DFT results

r²SCAN run on KAgZn3O4 [Cm], +0.8% biaxial strain in the (010) plane finished: strain energy per atom = 0.830 meV per atom, mean in-plane stress (negative in compression) = 1.235 GPa
r2SCAN+rVV10 run on tin lead oxide (SnPb2O4) [No. 1], (001) in-plane biaxial strain of +4.5% finished: strain energy per atom = 23.68 meV per atom, mean in-plane stress (negative in compression) = 4.635 GPa
PBEsol run on indium gallium zinc oxide (InGaZnO4) [No. 160], (11-20) in-plane biaxial strain of -1% finished: strain energy per atom = 2.068 meV per atom, mean in-plane stress (negative in compression) = -2.363 GPa
PET-OMAD-S (machine-learned potential) run on SrPdO3 [C2/m], +2% biaxial strain in the (010) plane, other dimensions held finished: strain energy per atom = 8.159 meV per atom, mean in-plane stress (negative in compression) = 4.654 GPa
PET-OMAD-S (machine-learned potential) run on D1a WNi4, ε = +2.4% along [110], all other strain components zero finished: strain energy per atom = 6.979 meV per atom, uniaxial normal stress (compression negative) = 8.004 GPa
PBEsol+U run on zinc-blende ZnSe [No. 216], +1.5% strain applied along the [111] axis finished: strain energy per atom = 1.226 meV per atom, uniaxial normal stress (compression negative) = 1.445 GPa
PET-OMAD-S (machine-learned potential) run on TiWVC3 [P3m1], +0.5% biaxial strain in the (10-10) plane finished: strain energy per atom = 0.685 meV per atom, mean in-plane stress (negative in compression) = 2.365 GPa
r²SCAN run on Li2O [Fm-3m], -4.5% biaxial strain in the (110) plane, other dimensions held finished: strain energy per atom = 29.62 meV per atom, mean in-plane stress (negative in compression) = -13.41 GPa